Calculated properties

At the r2SCAN+D4 level, cubic Au3La3Sb4 (space group I-43d, cubic) shows a directional harmonic mean hole mass ⟨1/m_h*⟩⁻¹ of 0.591 m0.